First-principles data

## InTi₂W in #123, neutral W-on-Ti antisite defect (W(Ti)), 32-atom cell
HSE12 results
density of states within about 0.4 eV of the Fermi level: 0.385 states/eV per atom

## Fe₄Ga₃V in #139, neutral Ga-on-Fe antisite defect (Ga(Fe)), 32-atom cell, from the pure elements
GGA-PBEsol results
formation energy: 0.83 eV

## Ag₅Al₃ in #12, (100) surface plane, 9.2 Å film
r²SCAN+SOC results
remark: doubtful: it includes the strain energy of another functional's geometry
surface energy: 0.89 J/m2

## MoS₄Ta in #38
r²SCAN+D3(BJ) results
lattice constant a: 12.26 Å
lattice constant b: 3.248 Å
lattice constant c: 5.625 Å
density: 6.006 g/cm³
mean distance to the nearest neighbour: 2.433 Å
mean distance from Ta to its 6 nearest neighbours: 2.449 Å